First-principles data

[RPBE] chalcopyrite GaLiTe2: ΔHf = -0.65 eV atom⁻¹
[r2SCAN+D4] monticellite (MgCaSiO4): isotropic shear modulus = 59.9 GPa, E_iso = 153 GPa, isotropic Poisson ratio ν = 0.275, C11 = 158 GPa, C12 = 82.6 GPa, C13 = 62.7 GPa [experiment: shear modulus 55.2 GPa (monticellite (olivine), single crystal, 298 K, isotropic average)]